Calculations on Al6MoO12 [R-3] with r²SCAN+D3(BJ) (remark: doubtful) yield a hole mass (harmonic mean over directions) of 1.018 m_e.
With HISS, we obtain for K2CuC2O6 [Fdd2] (6 GPa) (remark: doubtful: the result may have an error that comes from the set-up or the analysis) a hole mass (harmonic mean over directions) of 3.837 m_e.
Calculations on PbSnS2 [Amm2] (-1% (001) biaxial strain) with hybrid DFT (HSE06) (remark: doubtful) yield a hole mass (harmonic mean over directions) of 0.207 m_e.
Calculations on C6H6AlIO2 [P-1] with rVV10 (remark: doubtful) yield a hole mass (harmonic mean over directions) of 2.414 m_e.
Calculations on Ca2AgCuS2F2 [P-4m2] (on the lattice of Sr2AgCuS2F2) with rSCAN yield a hole mass (harmonic mean over directions) of 1.090 m_e.
Calculations on BeCdSnO4 [I-4] with DFT (r2SCAN) (remark: doubtful) yield a hole mass (harmonic mean over directions) of 2.146 m_e.
Calculations on monoclinic CaGe2O5 with MVS yield a hole mass (harmonic mean over directions) of 2.677 m_e.
With DFT (r2SCAN), we obtain for MgCdHg2Se4 [P-1] (-2.4% (010) biaxial strain) a hole mass (harmonic mean over directions) of 0.628 m_e, an energy relative to the unstrained cell of 4.482 meV/atom and a mean in-plane stress, positive in tension of -1.089 GPa.
Calculations on PAt3 [R-3] (-0.75% (0001) biaxial strain) with rev-vdW-DF2 yield a hole mass (harmonic mean over directions) of 0.660 m_e.
Calculations on beta-Y2NCl3 [C2/m] with DFT (r2SCAN) yield a hole mass (harmonic mean over directions) of 2.562 m_e.
Calculations on moganite (SiO2) (+1.6% (010) biaxial strain, out-of-plane dimension fixed) with DFT-PBEsol (remark: doubtful) yield a hole mass (harmonic mean over directions) of 3.484 m_e.
Calculations on SrAl2SnO6 [P-3m1] with r²SCAN+D3(BJ) (remark: doubtful) yield a hole mass (harmonic mean over directions) of 3.656 m_e.